Computed values

With rev-vdW-DF2, we obtain for an ordered monolayer of the carboxylic acid C12H25NO2 (R-COOH → RCOO* + ½ H2, R = 11-aminoundecyl) on bare Ir(111) substrate (5.24 molecules per nm², 1 per cell) (remark: not checked against measurements) a WF of the uncoated surface of 5.79 eV.
With HSE06 hybrid DFT, we obtain for the Ca_Al-C_Al associate in α-aluminum(III) oxide (R-3c) (charge -3, spin 1/2, about C1 symmetry, nucleus: O with 4 Al at 1.85 to 1.99 Å, 2.39 Å from the atom with the most spin) a spin-up minus spin-down p occupation in the atom's PAW sphere of 0.022 electrons.
With r²SCAN molecular dynamics, we obtain for one impact of a neutral 50 eV Kr atom on Si₀.₅Ge₀.₅(100)-(2×1):Cl surface with one Cl bonded to each dimer atom (incident along the normal, on a line that passes 0.53 Å from Cl 2.0 Å above the top and 1.22 Å from Ge at the top, slab at 0 K, depths below the host's highest atom, negative above it) (remark: one trajectory, not a mean) a lattice kinetic energy of the slab at time 459.1 fs of 8.41 eV and a lattice kinetic energy of the slab at time 543.1 fs of 7.04 eV.
Calculations on a Zn atom (bonded to 3 O and 1 H; to 4 O without the defect; 1.85 Å from the defect) at an O vacancy holding one H (charge +1; as H on metal; the missing O was bonded to 1 In and 2 Zn; nearest metals Zn at 1.8 Å, Zn at 1.9 Å, In at 2.0 Å, In at 3.2 Å and In at 3.7 Å) in indium zinc oxide (amorphous, 5 In per 1 Zn) with r2SCAN meta-GGA (remark: such values missed their lab check; a learned potential made the glass) yield a ⁶⁷Zn NQCC (C_Q) of 31.5 MHz and a quadrupole asymmetry parameter η of 0.50.
Calculations on the reaction Ga-N-H* + TaCl5 → Ga-N-TaCl4* + HCl (next cycle's ligand exchange; following N-H* + GaMe3 → N-GaMe2* + CH4 and then N-GaMe2* + NH3 → N-GaMe(NH2)* + CH4 and then N-GaMe(NH2)* + NH3 → N-Ga(NH2)2* + CH4; the grafted Ga is bonded to one N and one NH2 of the surface) on (0001) face of β-Si₃N₄ bearing 6.0 NH₂ and 6.0 NH per 100 Å² (1.50 nm² cell) with HSE06-D3(BJ)//r²SCAN+rVV10 (remark: not checked against measurements) yield an adsorption energy prior to reaction (negative values indicate binding) of -2.26 eV, a reaction energy after byproduct desorption, relative to the separated reactants of -1.38 eV, an energy of reaction ΔEr at the most favourable site studied (reactants and products both separated) of -1.61 eV, a reaction energy ΔEr before product desorption, referenced to the separated reactants of -1.84 eV and a desorption energy of the gas-phase product of 0.47 eV.
Calculations on a Ga atom (bonded to 4 O; 3.81 Å from the defect) at an O vacancy holding two H (charge 0; as two H on metals; the missing O was bonded to 3 Ga; nearest metals Ga at 1.9 Å, Ga at 2.0 Å, Ga at 2.1 Å, Ga at 3.7 Å and Ga at 3.9 Å) in indium gallium oxide (amorphous, 1 In per 5 Ga) with r2SCAN meta-GGA (remark: not checked against measurements; a learned potential made the glass; with the core hole its sign may differ) yield an initial-state Ga 1s core-level binding energy shift relative to the Ga average in the defect-free film of -0.24 eV and a change in the atom's initial-state Ga 1s binding energy on introducing the defect of 0.06 eV.
With r2SCAN meta-GGA, we obtain for the Beᵢ-B_Ga associate in wurtzite gallium mononitride (P6₃mc) (charge 0, C1 but nearly Cs symmetry, atom: the defect's Be, with 2 N, 1 B and 1 Ga as neighbours) an Einstein wavenumber ν̃_E in the stiffest direction with the remaining atoms held fixed of 835 cm-1, a single-atom vibrational frequency along the axis of intermediate stiffness with all other atoms frozen of 670 cm-1 and a lowest vibrational wavenumber from the single-atom partial Hessian (all other atoms frozen) of 384 cm-1.
With HSE06 + transition-state theory with a kT/h prefactor, we obtain for a Si dangling bond (backed by three Si, a centre of the Pb family) near the interface of SiO2 on Si(001) (0.9 Å into the Si from interface 1, total charge 0, reaction: Si-H + HF → Si-F + H2) (remark: one path at one site in one model; not checked against measurements) a log10 kf (kf in s⁻¹, ZPE-corrected) at 125 °C of -4.5, a log10 kf (kf in s⁻¹, ZPE-corrected) at 400 °C of 2.9, a zero-point-corrected log10 of the reverse reaction rate in s⁻¹ at 125 °C of -15.6 and a zero-point-corrected log10 of the reverse reaction rate in s⁻¹ at 400 °C of -3.7.
With rev-vdW-DF2 on r²SCAN+rVV10 geometries, we obtain for one H atom on free-standing monolayer h-BN, six-atom hole of one ring (remark: barely checked against measurements) a binding energy Eb at the lowest-energy site (with respect to the isolated atom, positive for binding) of 3.64 eV, a ΔE relative to ½ H₂, deepest site of -1.22 eV and a relative stability vs an adatom on the pristine sheet at the deepest site (negative = more stable) of -3.56 eV.
Calculations on gaseous SO2Cl2 (name: sulfuryl chloride) with binary-encounter-Bethe (BEB) theory on G0W0 levels//ωB97X-D3(BJ) (remark: not checked against measurements) yield a total ionisation cross section σ_ion for 15 eV electrons of 0.709 Å², a total ionisation cross section σ_ion for 20 eV electrons of 3.02 Å², a total ionisation cross section σ_ion for 30 eV electrons of 6.78 Å², a total ionisation cross section σ_ion for 50 eV electrons of 10.3 Å², a total ionisation cross section σ_ion for 70 eV electrons of 11.4 Å² and a total ionisation cross section σ_ion for 100 eV electrons of 11.4 Å².
With harmonic transition-state theory on rev-vdW-DF2, we obtain for *NH₃ → *NH₂ + *H on CO*-precovered Ru(0001), 9.8 CO* nm⁻² (1.02 nm² cell) (remark: this method missed its lab check on clean surfaces' barriers) a log10 of the rate constant of the forward reaction in s⁻¹ at 200 °C of -2.7, a log10 of the rate constant of the forward reaction in s⁻¹ at 300 °C of 0.1, a log10 of the rate constant of the forward reaction in s⁻¹ at 400 °C of 2.1 and a log10(k_rev/s⁻¹) at 300 °C, per site at unit coverages of 3.2.
Calculations on the removal of one surface atom as SiF4(g) on initially clean Si(111)-(2×2) adatom–rest-atom surface after adsorption of 15.6 F atoms per nm² (1.53 nm² cell) with r²SCAN+rVV10 (remark: not checked against measurements; a rebuilt layer, which a real surface needn't reach; an upper bound) yield a minimum removal energy over the sites sampled, any ligands coming from the surface of 2.16 eV.
Calculations on the reaction TiCpCl3(g) + 7/2 SiH4(g) → TiSi2(s) + 3/2 SiCl2(g) + 5/2 C2H2(g) + 7 H2(g) with ωB97M(2) with measured sublimation enthalpies and rev-vdW-DF2's formation energy of the solid (remark: the same calculation in ωB97M-V missed its lab check) yield a ΔHr at 298 K of 7.05 eV.
With TASK on r²SCAN geometries, we obtain for anatase TiO₂ (I41/amd) doped with W on 3.12% of the Ti sites (9.1×10²⁰ cm⁻³) (periodic array of neutral dopants, at the undoped r2SCAN lattice, no spin-orbit coupling) (remark: not checked against measurements) an EF relative to the CB edge (undoped host, rigid bands, equal number of added electrons) of 0.431 eV and a Fermi-level DOS of the undoped crystal in the rigid-band approximation (RBA) at the same electron density n of 8.7e+21 per eV per cm³.
Calculations on Pt(CH3)3Cp adsorbed on Si-terminated PtSi(011) (axes b < a < c) precovered with 2.5 H per nm² (1.58 nm² cell) with optB88-vdW//rev-vdW-DF2 (remark: the same calculation in rev-vdW-DF2 missed its lab check on clean surfaces) yield a formation energy (against Pt(CH3)3Cp(g)) of -0.89 eV and a change in adsorption energy relative to the clean surface (positive = weaker binding) of 0.02 eV.
With HSE06 hybrid DFT, we obtain for Mo on Si's site in 3C-SiC (F-43m) (3C polytype, charge +1, spin 1/2, about D2d symmetry, nucleus: Si with 4 C at 1.88 to 1.89 Å, 6.18 Å from the atom with the most spin, mean of 8 alike) a Voronoi atomic spin population ρ of 0.001 electrons.
With HSE06 at r²SCAN's lattice, we obtain for the V_O-Si_Y associate in bixbyite yttrium sesquioxide (charge +1, C1 symmetry) an average Si–O bond length over 3 bonds to the defect Si of 1.730 Å.
Calculations on a Hᵢ center in cobalt disilicide (CoSi₂) (Fm-3m) (most stable site, H next to 1 Co, H taken from H2 gas) with r2SCAN meta-GGA (remark: not checked against measurements) yield a solution energy without ZPE correction of 0.91 eV and a ZPE-corrected solution energy of 0.98 eV.
With r²SCAN+rVV10, we obtain for an MFM capacitor at V = 0 (film: Pca21 Hf₀.₅Zr₀.₅O₂ (111), both electrodes: Ru (0001)) (6 cation planes thick, ordered alloy, hcp Ru strained to fit the film, abrupt single-domain model, polarization counted from cubic fluorite, with Sn in place of all the outermost cations at its top interface, polarized away from the top interface) (remark: not checked against measurements; the film became distorted at an interface) an out-of-plane polarization ratio P_mid-film/P_bulk of 77 %.
With r²SCAN on r²SCAN+rVV10 geometries, we obtain for a surface Cu atom (bonded to 9 Cu, and to C of the adsorbate; 0.1 Å above the adsorbate-free surface's top heavy atom; one of 6 alike) beside the adsorbed product of the step AlMe2* → AlMe* + Me* (earlier: AlMe3 monomer dissociates at its bond to Me) on adsorbate-free Cu(111) (coverage 1.14 per nm²) (remark: the product may have lower forms) a ground-state q_Bader(Cu) of 0.13 e, a final-state partial charge on Cu from Bader analysis, including the charge of the core hole of 0.63 e and a spread of the Cu 2p3/2 initial-state shifts across like atoms (highest minus lowest) of 0.12 eV.
With harmonic transition-state theory on rev-vdW-DF2, we obtain for the splitting of surface-bound Ta(CH₃)₂Cl₂ into surface-bound Ta(CH₃)Cl₂ and CH₃ on the nitrogen-terminated (10-11) face of the epsilon phase of TaN (remark: this method missed its lab check on barriers; an earlier saddle may be higher) a log10 of the rate constant of the forward reaction in s⁻¹ at 200 °C of 10.8, a log10 of the rate constant of the forward reaction in s⁻¹ at 300 °C of 11.4, a log10 of the rate constant of the forward reaction in s⁻¹ at 400 °C of 11.8 and a log10(k_rev/s⁻¹) at 300 °C, per site at unit coverages of 4.2.
Calculations on an ordered monolayer of the carboxylic acid C12H25NO2 (R-COOH → RCOO* + ½ H2, R = 11-aminoundecyl) on bare Ni(111) substrate (5.5 molecules per nm², 2 per cell) with optB88-vdW on rev-vdW-DF2 geometries (remark: not checked against measurements; uncertain by about 0.2 μB) yield a spin moment change Δms of the FM slab on coating of 0.1 μB per molecule.
With ωB97M-V/C-PCM//B3LYP-D4, we obtain for the aqueous cleavage of the Si-N bond of Si(NH2)3-NHBH2 (a cluster model of SiBN) by HF (3 further explicit waters, etchant at 1 mol/L, associative path) (remark: this method missed its lab check; probably overstates the barrier, as another protonated group would leave first; ωB97M-V's Si-N barriers are far below those from measured etch rates) a free energy of activation ΔG_act (25 °C, max. rise from reactants or any prior minimum) of 92.5 kJ mol⁻¹.
With rev-vdW-DF2, we obtain for the surface reaction SiH₂Cl₂_ad → SiHCl₂_ad + H_ad on Si-terminated TaSi₂(10-12) in the presence of 17.7 coadsorbed Ta per nm² (1.53 nm² cell) (remark: the layer has a lower arrangement that the search missed; the barrier may be far too high, as the path may not begin at the reactant's lowest pose; the saddle is mainly another motion than the bond's breaking; further bonds break past the saddle) a silicon-hydrogen distance in the activated complex (bond being broken) of 1.49 Å, an absolute value of the transition-state imaginary frequency, frozen slab of 128 cm-1, a net adsorbate charge at the transition state from Bader analysis of -0.22 e and a zero-point energy correction to the forward activation energy of 0.00 eV.
Calculations on a Mn_Mg center in magnesium monoxide (MgO) (Fm-3m) (neutral, 5 unpaired electrons) with HSE06 (partly with r²SCAN force constants) + T-matrix (remark: not checked against measurements; leaves out scattering by the defect's spin or reorientation) yield a f_res,min from the phonon scattering phase shifts, sharp or broad resonance of 6.2 THz.
With r²SCAN+rVV10, we obtain for cubic zinc-blende GaN with 16.7% of the cations substituted by Be and 16.7% by Hf (stress-free, one quasi-random Ga32Be8Hf8N48 cell) (remark: the same calculation in HSE06 missed its lab check) a calculated Eg (counting any defect levels) of 2.73 eV.
With G₀W₀@r²SCAN + r²SCAN relaxation energies, we obtain for an As_Al center in ordered Ga₀.₇₅Al₀.₂₅P (P-43m) (an ordered alloy) (remark: a charge may not be stable; not converged with the cell's size; not checked against measurements) an acceptor ionization energy (0/−) of 2.50 eV.
Calculations on the reaction TiCl3* → TiCl2* + Cl* (further dissociation; following TiCl4 → TiCl3* + Cl*; the grafted Ti is bonded to two O of the surface) on bare monoclinic HfO2(-111) (1.31 nm² cell) with rev-vdW-DF2//r²SCAN+rVV10 (remark: not checked against measurements) yield an E_act of 0.07 eV and a reverse reaction barrier of 0.14 eV.
Calculations on the Hᵢ-V_As associate in zinc-blende aluminium arsenide (F-43m) (charge 0, C2v symmetry, local vibrational mode: the 2nd highest of 7, a bend or wag of H across its bonds to Al and Al) with r2SCAN meta-GGA (remark: the cell may be too small; may depend on the cell's size and k-points) yield a harmonic vibrational frequency of 709 cm-1 and a harmonic LVM frequency ω after D-for-H substitution at the defect of 507 cm-1.
With rev-vdW-DF2, we obtain for the NiAl(100) slab with one Sc atom substituted at the Ni site 1.4 Å below its Al-terminated surface (remark: this method missed its lab check on pure metals; metastable, as a structure with a displaced host atom lies lower) an energy change on moving the impurity to this site from an equivalent site 4.3 Å below the surface of -0.79 eV.
Calculations on a Si-site vacancy with H added, near the interface of SiO₂ on the polar faces of 4H-SiC (0.7 Å into the 4H-SiC from interface 1, the Si face, (0001), of 4H-SiC against SiO2) with TASK (remark: one site in one model; a broken-symmetry spin state; the same calculation in HSE06 missed its lab check) yield a defect level (-1/-2) above EV of 4H-SiC of 1.51 eV.
With ωB97M-V/C-PCM//B3LYP-D4 with no outer waters, we obtain for [Co(C₆H₅N₃)(H₂O)₅]^2+ + C₆H₅N₃ <=> [Co(C₆H₅N₃)₂(H₂O)₄]^2+ + H₂O (aqueous) (ligand, in any protonation state: benzotriazole) (remark: the same calculation in ωB97M-V/SMD missed its lab check) a log K for binding at 25 °C of 3.5.